First-principles data

formula  system  theory  remark  C 1s core-level binding energy (CLBE, from the surface's pre-adsorption vacuum level, aligned to one measured peak) [eV]
dehydrated a-SiO<sub>2</sub> surface carrying free OH groups (1.4 per nm²) alongside strained, exposed Si atoms  C atom (in CH3; bonded to 3 H, and to Si of the surface) of reacted AlMe2Cl (split into CH3AlCl (on O) and CH3 (on Si)), θ = 0.69 nm⁻²  PBEsol ΔSCF on r2SCAN+rVV10 geometries  its lab check passed, but had no case like this; one small patch, and a learned potential made the glass; the surface is metastable, as it has a lower form; other products may be lower  290.54